Calculated properties

Within r2SCAN meta-GGA, a Ga atom (neighbours O at 1.81, 1.83 and 1.88 Å; H at 1.65 Å; nearest metal Ga at 3.11 Å; 1.65 Å from the defect) at an O vacancy holding one H (charge +1; as H on metal; the missing O was bonded to 3 In and 1 Ga; nearest metals Ga at 1.9 Å, In at 2.2 Å, In at 2.4 Å, In at 2.6 Å and Zn at 3.3 Å) in amorphous InGaZnO4 of low density (5.53 g/cm³) (remark: such values missed their lab check; a learned potential made the glass; includes a lasting rearrangement of the glass) is found to have a ⁷¹Ga C_Q of -14.5 MHz and an electric field gradient asymmetry parameter of 0.33.